DFT results

Calculations on Mg2Mn2SSeTe2 (space group P4mm) (on the lattice of Mg2Zn2SSeTe2) with rev-vdW-DF2 yield an electronic density of states near the Fermi level (within about 0.2 eV) of 0.252 states/eV per atom, a spin polarization near E_F of -25.36 % and a largest on-site spin moment of 4.305 μ_B.
With LDA (VWN), we obtain for tetragonal CuGaS2 (space group P4/mmm, No. 123) (under uniaxial strain of -2.4% in the [001] direction, other dimensions fixed) an electronic density of states near the Fermi level (within about 0.2 eV) of 0.358 states/eV per atom and an average Fermi velocity of 7.239 10⁵ m/s.
Calculations on La3AlB (space group Pm-3m) (on the lattice of La3AlC) with PW91 yield an electronic density of states near the Fermi level (within about 0.2 eV) of 0.973 states/eV per atom.
Calculations on tetragonal Sr2NbRuO6 (space group I4/m, No. 87) with optB86b-vdW yield an electronic density of states near the Fermi level (within about 0.2 eV) of 0.345 states/eV per atom, a spin polarization near E_F of -72.59 % and a largest on-site spin moment of 0.745 μ_B.
Calculations on tetragonal La2BiAlO6 (space group P4/mmm, No. 123) with WC yield an electronic density of states near the Fermi level (within about 0.2 eV) of 0.228 states/eV per atom.
Calculations on orthorhombic LaTiSi2 (space group Pmn21, No. 31) (ε_biax = +1% in the (001) plane, all other strains zero) with DFT (r2SCAN) yield an electronic density of states near the Fermi level (within about 0.2 eV) of 0.617 states/eV per atom.
With DFT (PBE), we obtain for delta′-Ti2N (biaxial ε_∥ = -3%, (001) plane) an electronic density of states near the Fermi level (within about 0.2 eV) of 0.395 states/eV per atom, an energy difference ΔE with respect to the unstrained lattice of 35.90 meV/atom and a mean in-plane stress (negative in compression) of -15.99 GPa.
With RPBE, we obtain for SbGaNP (space group Pm) an electronic density of states near the Fermi level (within about 0.2 eV) of 0.102 states/eV per atom.
With WC, we obtain for AgInSn2 (space group P-3m1) an electronic density of states near the Fermi level (within about 0.2 eV) of 0.402 states/eV per atom and an average Fermi velocity of 8.985 10⁵ m/s.
With DFT-LDA, we obtain for an atomically thin sheet of NiSe (in-plane strain: +2%, biaxial) an electronic density of states near the Fermi level (within about 0.2 eV) of 1.818 states/eV per atom, an energy difference ΔE with respect to the unstrained lattice of 3.667 meV/atom and a mean in-plane 2D stress (positive = tensile) of 0.505 N/m.
Calculations on monoclinic V3Mn3Pb2 (space group Pm, No. 6) with DFT (PBE) (remark: doubtful) yield an electronic density of states near the Fermi level (within about 0.2 eV) of 0.786 states/eV per atom, a spin polarization near E_F of 16.44 % and a largest on-site spin moment of 2.156 μ_B.
Calculations on hexagonal ZrReS2Te2 (space group P-6m2, No. 187) (under an applied pressure of 1 GPa) with LDA (VWN) yield an electronic density of states near the Fermi level (within about 0.2 eV) of 0.943 states/eV per atom.
Calculations on EuGe2-type CaSi2 (space group P-3m1) (-2.25% biaxial strain in the (11-20) plane) with DFT (r2SCAN) yield an electronic density of states near the Fermi level (within about 0.2 eV) of 0.171 states/eV per atom, an average Fermi velocity of 6.621 10⁵ m/s and a mean in-plane stress (negative in compression) of -2.897 GPa.
Calculations on trigonal TaHfC (space group P3m1, No. 156) with optB88-vdW yield an electronic density of states near the Fermi level (within about 0.2 eV) of 0.929 states/eV per atom and an average Fermi velocity of 3.019 10⁵ m/s.
With DFT (r2SCAN), we obtain for tetragonal CaIn2Si2 (space group P4mm, No. 99) (uniaxial strain ε = +1.5% along [001]) (remark: doubtful) an electronic density of states near the Fermi level (within about 0.2 eV) of 0.138 states/eV per atom.
With DFT-LDA, we obtain for ZrSiGe2 (space group P-4m2) an electronic density of states near the Fermi level (within about 0.2 eV) of 0.670 states/eV per atom and an average Fermi velocity of 2.853 10⁵ m/s.